formula, system, functional, "core-level Cu 2p3/2 binding energy (from the Fermi level, calibrated to one measured line) [eV]", core-level Cu 2p3/2 binding-energy shift (relative to the substrate's own line) [eV]
clean Cu(111), "surface Cu atom (bonded to 9 Cu, and to S of the adsorbate; level with the adsorbate-free surface's top heavy atom) beside intact adsorbed SO2, coverage 1.14 per nm²", PBEsol ΔSCF on r²SCAN+rVV10 geometries, 933.00, 0.19